HSE06 on r2SCAN geometries run on amorphous InZnO_x (In/Zn = 1/3), Zn atom (bonded to 4 O; to 3 O without the defect; 2.41 Å from the defect) at interstitial H (charge -1; as a hydroxyl; nearest metals Zn at 2.4 Å, Zn at 2.4 Å, Zn at 2.7 Å, Zn at 2.8 Å and Zn at 2.9 Å) (remark: such values missed their lab check; a learned potential made the glass; it may ionize in a larger cell; metals trap two of the electrons, and in HSE06 such forms are almost never as stable as charge +1; includes a lasting rearrangement of the glass) finished: nuclear quadrupole coupling constant C_Q of ⁶⁷Zn = 28.8 MHz
r²SCAN run on In-Ga-Zn oxide (amorphous, 10:1:1 metal atomic ratio), O atom (bonded to 3 In; 2.61 Å from the defect) at an O vacancy (charge 0; the missing O was bonded to 4 In; nearest metals In at 1.5 Å, In at 1.9 Å, In at 2.4 Å, In at 2.6 Å and In at 3.7 Å) (remark: such values missed their lab check; a learned potential made the glass; includes a lasting rearrangement of the glass) finished: C_Q(¹⁷O) = 4.35 MHz, asymmetry parameter η of the electric field gradient tensor = 0.64
binary-encounter-Bethe (BEB) theory on G0W0 levels//ωB97X-D3(BJ) run on gaseous CI4, name: tetraiodomethane (remark: not checked against measurements) finished: Maxwellian electron-impact ionization rate coefficient at Te = 2 eV = 1.5e-15 m³/s, Maxwellian electron-impact ionization rate coefficient at Te = 3 eV = 1e-14 m³/s, Maxwellian electron-impact ionization rate coefficient at Te = 5 eV = 5.4e-14 m³/s, Maxwellian electron-impact ionization rate coefficient at Te = 10 eV = 2.2e-13 m³/s
LAK on r2SCAN geometries run on amorphous InGaO_x (In/Ga = 2/1), H atom (neighbours Ga at 1.59 Å (which has 3 O); nearest O at 2.61 and 2.66 Å) at an O vacancy holding two H (charge +2; as one H on metal and a hydroxyl; the missing O was bonded to 1 In and 2 Ga; nearest metals Ga at 2.0 Å, Ga at 2.1 Å, In at 2.4 Å, In at 3.0 Å and Ga at 3.7 Å) (remark: such values missed their lab check, which had only other elements; a learned potential made the glass) finished: ²H C_Q = 0.074 MHz, asymmetry parameter η of the electric field gradient tensor = 0.17